DFT results

IGZO [R3m], F_O defect, ordered model, (1 Ga + 3 Zn)-coordinated O site, charge +1; DFT (r2SCAN); F–Zn distance to the 3 nearest Zn neighbors 2.13 Å; F–Zn bond-stretching stiffness for each of the 3 Zn atoms closest to F 1.4 eV/Å²; distance between F and its nearest Ga neighbour 2.40 Å; bond-stretching force constant k between F and its nearest Ga neighbor -1.4 eV/Å²